With rev-vdW-DF2, we obtain for the reaction Ru(acac)2(CO)2* → Ru(acac)(CO)2* + acac* on Ru/Si-terminated CsCl-type RuSi(110) (acac: acetylacetonate) (remark: DFT didn't follow the whole path) a Ru-O bond length in the transition state (breaking bond) of 2.15 Å, an abs(ν$_{imag}$) at the TS, rigid slab of 80 1/cm, a net Bader charge on the adsorbate in the activated complex of -1.15 e and an E$_{ZPE}$(TS) − E$_{ZPE}$(IS) of -0.10 eV.

With rev-vdW-DF2, we obtain for the dissociation of adsorbed RuO into adsorbed Ru and O on Ru(10-15) a Ru-O bond length in the transition state (breaking bond) of 2.85 Å, an abs(ν$_{imag}$) at the TS, rigid slab of 199 1/cm, a net Bader charge on the adsorbate in the activated complex of -0.83 e and an E$_{ZPE}$(TS) − E$_{ZPE}$(IS) of -0.02 eV.